Calculated properties

When In$_{5}$Ga$_{2}$Sb$_{3}$As$_{4}$ [R3m] is calculated with PBEsol, the volume is 29 Å³ per atom. We ran r²SCAN+D3(BJ)-ATM on Ga4N3As [P3m1] (+1.5% biaxial strain in the (10-10) plane) (remark: doubtful) and found that its strain energy per atom is 4.532 meV per atom.